With RPBE, we obtain for the (100) facet of gersdorffite (NiAsS) (P2$_{1}$3, no. 198) a RPBE molecular adsorption energy of NH$_{3}$ of -0.13 eV.
Calculations on the (131) facet of CaCuGe$_{3}$ (Cmmm, no. 65) with RPBE yield a RPBE molecular adsorption energy of NH$_{3}$ of -0.60 eV.
With RPBE, we obtain for the (10$\bar{1}$2) facet of ThHg$_{2}$ (P6$_{3}$/mmc, no. 194) a RPBE molecular adsorption energy of NH$_{3}$ of -0.75 eV.